DFT results

monoclinic Ga2O3, palladium interstitial (Pd_i) by DFT-r2SCAN (remark: the spin is unsure; a lower state may be missing) => number of unpaired spins in charge state +4 0.0, number of unpaired spins in charge state +2 0.0, number of unpaired spins in charge state +1 1, number of unpaired spins in charge state 0 0.0, μ_Pd in the PAW sphere at defect charge state q = +1 0.65 μB
monoclinic GaAl7N8 (space group Cm), substitutional silicon impurity at the aluminum site (Si_Al), an ordered alloy, on the 4b site with 4 N neighbours at a mean 1.89 Å by DFT-r2SCAN => number of unpaired spins in charge state +1 0.0, number of unpaired spins in charge state 0 1
CuAu-ordered GaAlAs2 (space group P-4m2), substitutional hafnium impurity at the aluminum site (Hf_Al), an ordered alloy by DFT-r2SCAN => number of unpaired spins in charge state +1 0.0, number of unpaired spins in charge state 0 1, μ_Hf in the PAW sphere at defect charge state q = 0 0.43 μB
2H-MoS2 (space group P63/mmc), substitutional scandium impurity at the molybdenum site (Sc_Mo) by r²SCAN+rVV10 => number of unpaired spins in charge state 0 1, number of unpaired spins in charge state -1 0.0, number of unpaired spins in charge state -2 1, number of unpaired spins in charge state -3 0.0, μ_Sc in the PAW sphere at defect charge state q = 0 0.06 μB, μ_Sc in the PAW sphere at defect charge state q = -2 0.06 μB
cubic In4AsP3 (space group P-43m), carbon interstitial (C_i), an ordered alloy by r²SCAN+rVV10 (remark: the spin is unsure; a lower state may be missing) => number of unpaired spins in charge state +2 0.0, number of unpaired spins in charge state +1 1, number of unpaired spins in charge state 0 2, μ_C in the PAW sphere at defect charge state q = +1 0.28 μB, μ_C in the PAW sphere at defect charge state q = 0 0.45 μB
triclinic HfZrO4 (space group P-1), substitutional fluorine impurity at the oxygen site (F_O), an ordered alloy, on the 2i site with 1 Hf + 2 Zr + 1 O neighbours at a mean 2.20 Å by DFT-r2SCAN => number of unpaired spins in charge state +1 0.0, number of unpaired spins in charge state 0 1
4H-SiC (space group P63mc), Cl on C's site, on the 2b site with 4 Si neighbours at a mean 1.88 Å by DFT-r2SCAN => number of unpaired spins in charge state +3 0.0, number of unpaired spins in charge state +2 1
cubic AlSb, substitutional hafnium impurity at the aluminum site (Hf_Al) by r²SCAN+rVV10 (remark: the spin is unsure) => number of unpaired spins in charge state +1 0.0, number of unpaired spins in charge state 0 1, number of unpaired spins in charge state -1 2, μ_Hf in the PAW sphere at defect charge state q = -1 0.81 μB
wurtzite CdS (space group P63mc), substitutional carbon impurity at the cadmium site (C_Cd) by r²SCAN+rVV10 => number of unpaired spins in charge state +2 0.0, number of unpaired spins in charge state +1 1, number of unpaired spins in charge state 0 0.0, μ_C in the PAW sphere at defect charge state q = +1 0.38 μB
α-Al2O3 (space group R-3c), phosphorus interstitial (P_i) by DFT-r2SCAN (remark: the spin is unsure; a lower state may be missing) => number of unpaired spins in charge state +5 0.0, number of unpaired spins in charge state +4 1, number of unpaired spins in charge state +3 0.0, number of unpaired spins in charge state +1 0.0, number of unpaired spins in charge state -1 0.0, number of unpaired spins in charge state -3 0.0
2H-WS2, iron interstitial (Fe_i) by r²SCAN+rVV10 (remark: a lower state may be missing) => number of unpaired spins in charge state +1 3, number of unpaired spins in charge state 0 2, number of unpaired spins in charge state -1 1, number of unpaired spins in charge state -2 0.0, μ_Fe in the PAW sphere at defect charge state q = +1 2.46 μB, μ_Fe in the PAW sphere at defect charge state q = 0 1.82 μB
InSb-I, substitutional arsenic impurity at the indium site (As_In) by r²SCAN+rVV10 (remark: a lower state may be missing) => number of unpaired spins in charge state +2 0.0, number of unpaired spins in charge state +1 1, μ_As in the PAW sphere at defect charge state q = +1 0.06 μB